First-principles data

V2MoGe6 (C222) by HSE06 → lowest ω_opt(Γ) (< 0 if imaginary) 119.0 1/cm
tetragonal NiCo3Fe3 (#107) by PBEsol → lowest ω_opt(Γ) (< 0 if imaginary) 82.65 1/cm
orthorhombic BaGeBi2 (#63) by PET-MAD-S 1.6 (machine-learned potential) (remark: doubtful: it relaxed to a cell whose proportions differ from the given one's by over 8%) → lowest ω_opt(Γ) (< 0 if imaginary) -42.70 1/cm
rhombohedral Al2Mg3O6 (#160) by MACE-MPA-0 (machine-learned potential) → lowest ω_opt(Γ) (< 0 if imaginary) 81.15 1/cm
tetragonal ZnRuCa2O6 (#87) by PBEsol → lowest ω_opt(Γ) (< 0 if imaginary) -133.2 1/cm
hexagonal AuCr4GeC2 (#187) by PBEsol → lowest ω_opt(Γ) (< 0 if imaginary) 62.14 1/cm
orthorhombic NiCoZn2Cr2 (#38) by PET-OMat-S (machine-learned potential) → lowest ω_opt(Γ) (< 0 if imaginary) 166.7 1/cm
trigonal lithium hexafluorostannate (Li2SnF6) (#150) by PBEsol → lowest ω_opt(Γ) (< 0 if imaginary) 56.96 1/cm, average electronic part of the relative permittivity 2.203, static refractive index n(0) averaged over directions 1.484, optical birefringence (extraordinary minus ordinary) -0.023
trigonal Sn2TiGa3N2 (#156) by PBEsol → lowest ω_opt(Γ) (< 0 if imaginary) -25.64 1/cm
trigonal GdLaGeN2O2 (#156) by MACE-MPA-0 (machine-learned potential) → lowest ω_opt(Γ) (< 0 if imaginary) 83.13 1/cm
Pb3SeTe2 (I4/mmm) by PBEsol → lowest ω_opt(Γ) (< 0 if imaginary) -29.27 1/cm
rhombohedral GaAsO3 (#160) by LDA → lowest ω_opt(Γ) (< 0 if imaginary) 196.4 1/cm, average electronic part of the relative permittivity 4.210, static refractive index n(0) averaged over directions 2.052, optical birefringence (extraordinary minus ordinary) -0.065
spinel magnesium scandium sulfide, ε = +3% along [001], all other strain components zero by PBEsol → lowest ω_opt(Γ) (< 0 if imaginary) 88.64 1/cm, average electronic part of the relative permittivity 6.530, static refractive index n(0) averaged over directions 2.555
IrCo4 (C2/m) by PET-OMat-S (machine-learned potential) → lowest ω_opt(Γ) (< 0 if imaginary) 125.9 1/cm
tetragonal NiCo2HfGe2 (#115) by MACE-MPA-0 (machine-learned potential) → lowest ω_opt(Γ) (< 0 if imaginary) 45.01 1/cm
monoclinic C5H10F6N2O4Se2 (#14) by SevenNet-0+D3(BJ) (machine-learned potential) → lowest ω_opt(Γ) (< 0 if imaginary) 10.15 1/cm
tetragonal Co4EuSb3 (#123) by MACE-MPA-0 (machine-learned potential) → lowest ω_opt(Γ) (< 0 if imaginary) 61.09 1/cm
C40 chromium disilicide (#180) by PBEsol → lowest ω_opt(Γ) (< 0 if imaginary) 205.3 1/cm
KTaSe2 (P63/mmc) by SG4 → lowest ω_opt(Γ) (< 0 if imaginary) 34.05 1/cm, average electronic part of the relative permittivity 11.23, static refractive index n(0) averaged over directions 3.351
tetragonal BiRu2BaP (#107) by PBEsol → lowest ω_opt(Γ) (< 0 if imaginary) 80.58 1/cm
tetragonal Cd2GaFe3 (#123) by LDA (remark: doubtful: it relaxed to a cell whose proportions differ from the given one's by over 8%) → lowest ω_opt(Γ) (< 0 if imaginary) 88.87 1/cm
tetragonal Ga2Sc4O (#139) by MACE-MPA-0 (machine-learned potential) → lowest ω_opt(Γ) (< 0 if imaginary) 102.4 1/cm
orthorhombic W3C2 (#63) by PBEsol → lowest ω_opt(Γ) (< 0 if imaginary) 47.54 1/cm
MnPt5Sb (P4/mmm) by LDA → lowest ω_opt(Γ) (< 0 if imaginary) 77.05 1/cm
hexagonal In4SiC4 (#186) by SevenNet-l3i5 (machine-learned potential) → lowest ω_opt(Γ) (< 0 if imaginary) 32.97 1/cm
C34H20F4O2 (P-1), at 4.5 GPa by HSE06+D3(BJ) → lowest ω_opt(Γ) (< 0 if imaginary) 71.07 1/cm
monoclinic In3Sc5 (#12) by MACE-MPA-0 (machine-learned potential) (remark: doubtful) → lowest ω_opt(Γ) (< 0 if imaginary) 13.73 1/cm
rhombohedral WSnS4 (#160) by r2SCAN+rVV10 → lowest ω_opt(Γ) (< 0 if imaginary) 22.74 1/cm
Na2NiS2 (Ibam) by r²SCAN (remark: not the ground state; doubtful) → lowest ω_opt(Γ) (< 0 if imaginary) -582.6 1/cm
cubic potassium thioarsenate (K3AsS4) (#217) by PBEsol → lowest ω_opt(Γ) (< 0 if imaginary) 64.97 1/cm, average electronic part of the relative permittivity 3.975, static refractive index n(0) averaged over directions 1.994, optical birefringence (extraordinary minus ordinary) 0.000
trigonal UAs2O6 (#164) by MACE-MPA-0 (machine-learned potential) → lowest ω_opt(Γ) (< 0 if imaginary) -164.7 1/cm
rhombohedral NbNiO3 (#167) by PET-OMat-S (machine-learned potential) → lowest ω_opt(Γ) (< 0 if imaginary) -101.6 1/cm